According to TASK on r2SCAN+rVV10 geometries, a ferroelectric o-phase (Pca21) Hf$_{0.5}$Zr$_{0.5}$O$_{2}$ (001) layer between two grounded N-terminated TiN (111) contacts (8 cation planes thick, ordered alloy, rock-salt TiN strained to fit the film, abrupt single-domain model, polarization counted from cubic fluorite, with 1/2 O added and 1/2 H added for each outermost cation at its top interface, polarized toward the top interface) (remark: the same calculation in HSE06 missed its lab check; an electrode reconstructed) has a φ$_{Bn}$ at the interface where P points from the electrode into the film of 2.52 eV, an electron Schottky barrier height with polarization pointing toward the interface of 2.81 eV, a p-type Schottky barrier with polarisation pointing away from the interface of 2.82 eV and a hole SBH at the interface on the head side of the polarization vector of 2.53 eV.
At the PBEsol on r2SCAN+rVV10 geometries level, a polar o-phase (Pca21) Hf$_{0.5}$Zr$_{0.5}$O$_{2}$ (111) layer between two grounded Pt (111) contacts (6 cation planes thick, ordered alloy, fcc Pt strained to fit the film, abrupt single-domain model, polarization counted from cubic fluorite, with Ta in place of all the outermost cations and 1/2 O added for each outermost cation at its top interface, polarized toward the top interface) (remark: the same calculation in HSE06 missed its lab check; an electrode reconstructed) shows a φ$_{Bn}$ at the interface where P points from the electrode into the film of 1.98 eV, an electron Schottky barrier height with polarization pointing toward the interface of 1.77 eV, a p-type Schottky barrier with polarisation pointing away from the interface of 2.03 eV and a hole SBH at the interface on the head side of the polarization vector of 2.25 eV.
According to PBEsol with a finer k-mesh on r2SCAN+rVV10 geometries, the TiN/Al$_{0.67}$Sc$_{0.33}$N/TiN stack in short circuit ((0001)-oriented wurtzite film, Ti-terminated (111) electrodes) (8 cation planes thick, ordered alloy with zigzag chains of the minority cation, rock-salt TiN strained to the film, abrupt single-domain model, Mo replacing the metal in the electrode's first plane at the top interface, P pointing toward the top interface) (remark: the same calculation in HSE06 missed its lab check; the electrode is strained by up to 5.6%) has a φ$_{Bn}$ at the interface where P points from the electrode into the film of 0.50 eV, an electron Schottky barrier height with polarization pointing toward the interface of 1.41 eV, a p-type Schottky barrier with polarisation pointing away from the interface of 2.38 eV and a hole SBH at the interface on the head side of the polarization vector of 1.47 eV.
According to TASK on r2SCAN+rVV10 geometries, a shorted capacitor of wurtzite Al0.67Sc0.33N (0001) between Pt(111) electrodes (8 cation planes thick, ordered alloy with zigzag chains of the rarer cation, fcc Pt strained to fit the film, abrupt single-domain model, with W in place of the metal of the electrode's first plane at its top interface, polarized away from the top interface) (remark: the same calculation in HSE06 missed its lab check) has a φ$_{Bn}$ at the interface where P points from the electrode into the film of 0.99 eV, an electron Schottky barrier height with polarization pointing toward the interface of 2.77 eV, a p-type Schottky barrier with polarisation pointing away from the interface of 3.07 eV and a hole SBH at the interface on the head side of the polarization vector of 1.29 eV.
According to PBEsol on r2SCAN+rVV10 geometries, (111)-oriented polar orthorhombic Hf$_{0.5}$Zr$_{0.5}$O$_{2}$ (space group Pca2_1) between short-circuited (0001)-oriented ruthenium electrodes (6 cation planes thick, ordered alloy, hcp Ru strained to fit the film, abrupt single-domain model, polarization counted from cubic fluorite, with Mo in place of all the outermost cations and 1 O added for each outermost cation at its top interface, polarized away from the top interface) (remark: the same calculation in HSE06 missed its lab check) has a φ$_{Bn}$ at the interface where P points from the electrode into the film of 2.17 eV, an electron Schottky barrier height with polarization pointing toward the interface of 1.82 eV, a p-type Schottky barrier with polarisation pointing away from the interface of 1.86 eV and a hole SBH at the interface on the head side of the polarization vector of 2.21 eV.
At the TASK on r2SCAN+rVV10 geometries level, (001)-oriented polar orthorhombic Hf$_{0.5}$Zr$_{0.5}$O$_{2}$ (space group Pca2_1) between short-circuited (110)-oriented molybdenum electrodes (N = 8 cation planes, ordered solid solution, bcc Mo coherently strained to the film, abrupt single-domain slab, P measured from cubic Fm-3m fluorite, one monolayer of Nb in place of the top electrode's first plane, polarized away from the top interface) (remark: the same calculation in HSE06 missed its lab check) shows a φ$_{Bn}$ at the interface where P points from the electrode into the film of 1.33 eV, an electron Schottky barrier height with polarization pointing toward the interface of 1.94 eV, a p-type Schottky barrier with polarisation pointing away from the interface of 4.02 eV and a hole SBH at the interface on the head side of the polarization vector of 3.41 eV.